Computed values

r²SCAN+rVV10 predicts that Sr2PuBr6 (C2/m) has a formation energy of -2.15 eV atom⁻¹.

r²SCAN+rVV10 gives Cs4Pa3Se12U (Im-3m) a hull distance of 1 meV atom⁻¹, a cohesive energy per atom of 4.71 eV atom⁻¹, a mass density of 6.07 g/cm^3 and a spin-orbit-corrected formation energy per atom of -1.611 eV atom⁻¹.

r²SCAN+rVV10 predicts that AsF5 (I4/m) has a stiffness coefficient c16 of -0.1 GPa.

r2SCAN gives Ag4S8Te3 (R-3m) an average Bader volume of Ag of 20.6 Å³, an average Bader volume of Te of 20.2 Å³ and an average Bader volume of S of 25.7 Å³.